Simulation summary

r2SCAN meta-GGA gives the (010) surface of CdAg₂GeSeTe₃ in No. 8 (film thickness 4.4 Å) an electron affinity of 3.98 eV. DFT (PBEsol) predicts that IrFeYSi₂ in No. 119 has a lowest optical phonon at the zone centre (negative if imaginary) of 146.4 cm⁻¹. Experimentally, V2O3 (R-3c) has a = 4.955 Å (corundum) and a density of 4.84 g/cm³. r2SCAN meta-GGA gives corundum-type V₂O₃ in No. 167 a lattice constant a of 4.973 Å, a lattice constant c of 14.01 Å, a density of 4.976 g/cm³, a mean distance to the nearest neighbour of 1.970 Å and a shortest distance between two atoms of 1.970 Å. rVV10 predicts that SnY₄SbSe₂ in No. 10 has a calculated band gap of 0.00 eV. PBEsol+DMFT predicts that the (110) surface of PtFeSc₂ in No. 123 (film thickness 11.2 Å) has a largest lasting moment of a d shell in the paramagnet of 1.924 μB, a largest instantaneous moment of a d shell of 2.344 μB and a mass enhancement of the quasiparticles of 2.930. r2SCAN meta-GGA predicts that Si substituting for Ga (site 3 of 3) in Ga₅Ir₆Fe in No. 12 (1 out of 10) has a lattice constant a of 7.353 Å, a lattice constant b of 12.85 Å, a lattice constant c of 4.286 Å, a mean distance from the doped site to its 8 nearest neighbours of 2.543 Å and a change in volume per atom of -0.421 %. r2SCAN meta-GGA predicts that the (100) surface of In₂Ir₂Sr in No. 129 (film thickness 6.7 Å) has a surface energy of 1.11 J/m². DFT (PBEsol) predicts that the (112̄0) surface of Zn₂Hg₂S₃Te in No. 156 (film thickness 4.0 Å) has an ionization energy of 5.69 eV. DFT (PBEsol) gives RhBaTeO₆ in No. 149 a density of states within about 0.2 eV of the Fermi level of 0.562 states/eV per atom, a spin polarisation near the Fermi level of -85.48 %, a shear modulus (Hill average) of 35.50 GPa, a Young's modulus (Hill average) of 95.02 GPa, an elastic constant C11 of 189.9 GPa and an elastic constant C12 of 107.7 GPa. r2SCAN meta-GGA gives Ti substituting for Cr in Cr₃Zr₂Si in No. 194 (1 out of 18) a lattice constant a of 4.980 Å, a lattice constant c of 8.408 Å, a mean distance from the doped site to its 6 nearest neighbours of 2.585 Å and a change in volume per atom of 1.142 %. PET-MAD-S 1.6 (machine-learned potential) gives Sc4CuAu3Ga4 in Pm a bulk modulus of 96 GPa. r2SCAN meta-GGA gives Sr substituting for Ba in rhombohedral TaBiBa₂O₆ (1 out of 8) a substitution energy of 0.12 eV.